Formula	System	Theory	Remark	Mean S-Hf ICOHP for added S bonded to 3 Hf [eV]	Mean ICOBI per S–Hf bond, added S with 3 Hf neighbours
a rearranged form of bare monoclinic HfO2(001), after replacing 11.4 O per nm² by S	1.05 nm² cell	r2SCAN+rVV10	a rebuilt layer, which a real surface needn't reach; from a provisional projection	-3.95	0.68